Calculated properties

formula & symmetry & case & functional & remark & result \\
\hline
a shorted capacitor of polar (Pca21) HfO2 (001) between N-ended VN(111) electrodes & - & 8 cation planes thick, rock-salt VN strained to fit the film, abrupt single-domain model, polarization counted from cubic fluorite & PBEsol on r²SCAN+rVV10 geometries & the same calculation in r2SCAN+rVV10 missed its lab check; an electrode reconstructed; includes any change in the interface's bonding & change in the electron barrier on polarization switching (pointing away from the electrode minus toward it) -1.46 eV \\
8-formula-unit anatase TiO2 supercell with 1 Ge substituted for Ti & - & unstressed & r²SCAN+rVV10 & this method missed its lab check; these methods wrongly put other TiO2 phases below rutile & energy relative to the rutile phase 19.4 meV per formula unit \\
monoclinic hafnium oxide & P21/c & ruthenium interstitial (Ru_i), charge +2, spin 1, about Ci symmetry, nucleus: Hf with 7 O at 2.04 to 2.21 Å, 2.97 Å from the atom with the most spin, mean of 2 alike & r²SCAN on HSE06 geometries & the ground state is unsure & net spin on the atom (in its Voronoi cell) 0.000 electrons \\
clean Ru(0001) surface & - & (cyclopentadienyl)tris(dimethylamido)hafnium adsorbed on a full inhibitor layer of acetylacetone (enol) (bound by Hacac → C5H7O2* + ½ H2; 2.5 per nm²), less one molecule per cell,, lateral cell area: 1.57 nm² & optB88-vdW//r²SCAN+rVV10 & not checked against measurements & molecular adsorption energy (negative if bound) -1.25 eV \\